Calculated properties

tetragonal (P42/nmc) HfO2 with Co on 6.25% of the cation sites and compensating vacancies on 3.12% of the O sites (stress-free, one quasi-random Hf30Co2O62 cell) was studied in r2SCAN+rVV10 (remark: the tetragonal cell is distorted, and is tetragonal only on average), where its effective coordination number of Co equals 5.0, its mean bond length of Co equals 2.061 Å, its effective coordination number of Hf equals 6.7, its mean bond length of Hf equals 2.132 Å, its effective coordination number of O equals 3.4 and its mean bond length of O equals 2.130 Å. Within RPBE on r2SCAN+rVV10 geometries, one W atom on free-standing monolayer 1H-WSe2 with one W vacancy (remark: the same calculation in r2SCAN+rVV10 missed its lab check) is found to have a binding energy (at its deepest site, against the free atom, positive if bound) of 12.79 eV and an energy relative to an adatom on the pristine sheet (at its deepest site) of -12.21 eV. Within rev-vdW-DF2 on r2SCAN+rVV10 geometries, the reaction Al-N + H2O → Al-OH + H-N of one molecule with one Al-N bond in Al3O3N (amorphous) (at one 1.88 Å bond picked for a low product, with the attacked Al bonded to 4 O and 1 N, and the leaving N to 4 Al at angles of 89°, 109° and 110° to the bond) (remark: the same calculation in r2SCAN+rVV10 missed its lab check on reaction energies; a learned potential made the glass; other bonds change too; the search is unsure in glasses with a metal; the molecule splits at another bond first; the attacked bond doesn't fully break) is found to have a reaction energy (from the free gas and the empty glass, negative if favourable) of -0.99 eV. Within LAK, LuNiC2 (space group Amm2) (r2SCAN structure, axes a < b < c) (remark: the lattice has imaginary phonons at 295 K in one or more functionals) is found to have a mean Fermi velocity of 5.15 ×10⁵ m/s. Within rev-vdW-DF2 on r2SCAN+rVV10 geometries, one H2 molecule in bond-switch-generated a-SiO2 of normal density (at one supercell's bottleneck, ringed by 7 Si and 7 O atoms and centred 2.39 Å from the nearest atom of the empty host, with a closest H–O contact of 2.39 Å) (remark: the same calculation in r2SCAN+rVV10 missed its lab check on average over such films; the glass is a bond-switching model) is found to have a barrier to permeation (highest point of the easiest path through the glass, relative to the free gas) of 0.20 eV and a barrier to diffusion (highest point of the easiest path through the glass, relative to the lowest site) of 0.35 eV. A boron-on-aluminum substitution (B_Al) in 2H-aluminum nitride (total spin moment of 1 μB in the +1 charge state and 0 μB in the 0 charge state) was studied in DD-r2SCAN + one-dimensional multiphonon theory with HSE06 coupling (remark: from an extrapolated curve; such values missed their lab check badly, and real capture can be far faster), where its direct multiphonon capture cross-section at 300 K (hole capture at charge 0) equals 1e-16 cm². RuCl(CO) adsorbed on Al-terminated RuAl(100) precovered with 5.6 I per nm² (slab cell with a surface area of 1.07 nm²) was studied in RPBE//rev-vdW-DF2 (remark: the same calculation in rev-vdW-DF2 missed its lab check on clean surfaces), where its formation energy (against Ru(s), CH4(g), H2O(g), HCl(g) and H2(g)) equals 2.09 eV and its change in adsorption energy from the clean surface (positive if weaker) equals 1.63 eV. gaseous ReF3⁻ (quartet, anion of: rhenium trifluoride) was studied in ωB97X-D3(BJ), where its shortest Re-F distance (center to ligand) equals 1.923 Å, its longest Re-F distance (center to ligand) equals 1.929 Å, its smallest F-Re-F angle equals 83 degrees and its largest F-Re-F angle equals 139 degrees.